crystal & space group & system & method & distance between Er and its nearest neighbor As in the 0 charge state [Å] & displacement of Er from the lattice site in charge state 0 [Å] \\
\hline
InAl3As4 & P-43m & Er on In's site, an ordered alloy & DFT-HSE06 & 2.71 & 0.02 \\